{"formula": "BaCaIrAgN", "sg": "Imma", "case": "+1% biaxial strain in the (001) plane, other dimensions held", "xc": "DFT (PBEsol)", "average DOS within approximately ±0.2 eV of the Fermi level [states/eV per atom]": 0.412, "energy difference ΔE with respect to the unstrained lattice [meV/atom]": 3.311, "direction-averaged in-plane stress σ_ip (positive for tension) [GPa]": 2.379}